Compound  Space group  Theory  Minimum Mo–O interatomic distance [Å]  Minimum Sb–O interatomic distance [Å]  Minimum Ag–O interatomic distance [Å]
AgMoSbO6  P-31c  r2SCAN  1.93  1.99  2.46